Calculated properties

Tl3Y3NpS8 (No. 166) by r2SCAN+rVV10 => atomic volume 27.4 Å^3/atom
Sr5InAl2 (No. 140) by DFT-r2SCAN => net magnetization 0.05 Bohr magnetons per atom